{"formula": "VMo2", "sg": "C2/m", "xc": "DFT-r2SCAN", "ΔEf [eV per atom]": -0.12}
{"formula": "Ti6Nb5Pt", "sg": "Immm, No. 71", "xc": "DFT-r2SCAN", "Drude plasma frequency [eV]": 4.08, "rms Fermi velocity ⟨v_F²⟩^(1/2) [×10⁵ m/s]": 2.72, "resistivity–mean free path product (ρλ) [×10⁻¹⁶ Ω m²]": 8.77, "smallest principal plasma frequency [eV]": 3.51, "max. plasma freq. [eV]": 4.68, "product of bulk resistivity and mean free path (ρ0λ) along the optimal axis [×10⁻¹⁶ Ω m²]": 6.82}
{"formula": "Sc2Pd2In", "sg": "P4/mbm", "xc": "DFT-r2SCAN", "Im ε_inter at ħω = 3 eV": 11, "Im ε_inter at ħω = 5 eV": 9.3}
{"formula": "Sr3CaIr", "sg": "C2/c", "xc": "r²SCAN+rVV10", "occupation n_5d per Ir atom": 9.0, "centre of gravity of the occupied Ir 5d states with respect to the Fermi energy [eV]": -1.75}